formula, space group, theory, result
NaLi₂Se₃S₆, Imm2, r2SCAN meta-GGA, formation enthalpy -0.49 eV/atom
Ta₃Cr, Immm, HISS, calculated band gap 0.00 eV